Calculated properties

Sr2NBr in R-3m, rhombohedral by SevenNet-0 (machine-learned potential) => ΔH_f -1.36 eV/atom
Pb3SiGe4 in P-43m, cubic by PET-MAD-S 1.6 (machine-learned potential) => ΔH_f 0.22 eV/atom
Na2BiAsSnS6 in P3, trigonal by DFT (LDA) => ΔH_f -0.65 eV/atom
SnAl2SrO6 in R32, rhombohedral by SevenNet-l3i5 (machine-learned potential) => ΔH_f -2.43 eV/atom